L12 LaPd3 [Pm-3m] was studied in r2SCAN+rVV10, where its average v_F equals 7.763 10⁵ m/s. TiNbRu2 [Fm-3m] (under an applied pressure of 10 GPa) was studied in DFT (PBE), where its average v_F equals 3.434 10⁵ m/s. Within WC, InCuOTe [Pmm2] (using the ScCuOTe cell parameters) is found to have an average v_F of 2.780 10⁵ m/s. Within DFT-LDA, AuGaSe2 [P3m1] (under an applied pressure of 2 GPa) (remark: doubtful) is found to have an average v_F of 2.973 10⁵ m/s. CsCl-type MgPd [Pm-3m] was studied in DFT-LDA (remark: doubtful), where its average v_F equals 6.442 10⁵ m/s. MoAg [Cmmm] (+2% [001] uniaxial strain, lateral dimensions fixed) was studied in DFT-LDA (remark: doubtful), where its average v_F equals 4.925 10⁵ m/s. Within r2SCAN+D3(BJ), Yb [P63/mmc] is found to have an average v_F of 3.341 10⁵ m/s and an energy relative to the body-centred cubic (bcc) structure of 9.51 meV per atom. ZrVMnOs [F-43m] was studied in PBE+rVV10L, where its average v_F equals 3.718 10⁵ m/s. ordered Hf0.5Zr0.5N [P-6m2] ((11-20) biaxial strain, ε = +1.5%) was studied in DFT (PBE) (remark: doubtful), where its average v_F equals 4.583 10⁵ m/s. hcp Cd [P63/mmc] (-4.5% biaxial strain in the (10-10) plane) was studied in revPBE+D3(BJ) (remark: doubtful), where its average v_F equals 13.08 10⁵ m/s. Within PBE+D3(BJ), AuSn3 [Fm-3m] (remark: doubtful) is found to have an average v_F of 9.971 10⁵ m/s. Within r2SCAN meta-GGA, B2 LiAu (remark: doubtful) is found to have an average v_F of 11.62 10⁵ m/s.